Computed values

Task: estimate the B3PW91 result for monoclinic Po6Bi4As2Se3 (C2/m, #12) (remark: doubtful: it includes the strain energy of another functional's geometry).
Answer: energy of mixing from Po2As2Se and Po2Bi2Se in the R-3m structure 4.245 meV/atom